Calculated properties

r²SCAN+rVV10 gives BiIn<sub>3</sub>S<sub>6</sub> in P2<sub>1</sub>/m a mass-specific isochoric heat capacity at 298 K of 0.310 kJ/(kg K).
r²SCAN+rVV10 predicts that antimony sulfobromide (SbSBr) in Pnma has a mass-specific isochoric heat capacity at 298 K of 0.303 kJ/(kg K).
r²SCAN+rVV10 gives Ba<sub>4</sub>P<sub>4</sub>Ti in P-43n a mass-specific isochoric heat capacity at 298 K of 0.293 kJ/(kg K).
r²SCAN+rVV10 predicts that CdCl<sub>8</sub>Ga<sub>2</sub> in C2/m has a mass-specific isochoric heat capacity at 298 K of 0.473 kJ/(kg K).
r2SCAN predicts that Hf<sub>2</sub>N<sub>2</sub>S in Immm has a mass-specific isochoric heat capacity at 298 K of 0.235 kJ/(kg K).
r2SCAN gives RbHSeO4 in P212121 a mass-specific isochoric heat capacity at 298 K of 0.515 kJ/(kg K).
r²SCAN+rVV10 predicts that SSeSi in Ima2 has a mass-specific isochoric heat capacity at 298 K of 0.455 kJ/(kg K).
r²SCAN+U predicts that Ca<sub>2</sub>MnO<sub>6</sub>Sb in P-1 has a mass-specific isochoric heat capacity at 298 K of 0.550 kJ/(kg K).
r²SCAN+rVV10 predicts that C<sub>7</sub>H<sub>5</sub>Br<sub>2</sub>O<sub>2</sub>Re in P2<sub>1</sub>/m has a mass-specific isochoric heat capacity at 298 K of 0.452 kJ/(kg K).
r²SCAN+U predicts that MoO<sub>6</sub>Sc<sub>3</sub> in R-3 has a mass-specific isochoric heat capacity at 298 K of 0.580 kJ/(kg K).
r2SCAN gives Mg<sub>3</sub>O<sub>4</sub>Zn in Pmmm a mass-specific isochoric heat capacity at 298 K of 0.754 kJ/(kg K).
r2SCAN gives F<sub>5</sub>In<sub>3</sub>O<sub>2</sub> in Pnma a mass-specific isochoric heat capacity at 298 K of 0.440 kJ/(kg K).